[DFT-PBE] Ge3Si7 in No. 44, ε_biax = -1.5% in the (001) plane: hole mass (harmonic mean over directions) = 0.174 m_e, energy relative to the unstrained cell = 4.782 meV/atom, mean in-plane stress, positive in tension = -2.411 GPa